First-principles data

| Formula | Symmetry | System | Functional | Remark | Band gap at the r2SCAN peak stress (highest occupied to lowest unoccupied level, zero if the solute adds carriers) [eV] |
|---|---|---|---|---|---|
| Si | Fd$\bar{3}$m, No. 227 | ordered alloy with Ti substituting for 1 of 16 Si atoms, neutral Si15Ti cell of symmetry F-43m, in tension along [111], other stresses relaxed | r2SCAN meta-GGA | on a coarse k-mesh that may miss the band edges | 0.00 |